DFT results

We ran r2SCAN+rVV10 with HSE06 band edges on Si₃N₄ (101̄0) [P6₃/m] grown on CaH₂ (011) [Pnma] and found that its VBM of the film relative to the substrate is 0.499 eV and its CBM of the film relative to the substrate is 2.16 eV.
We ran r2SCAN meta-GGA on Zr on InAlP2(110) and found that its interfacial energy is -1.41 J/m^2.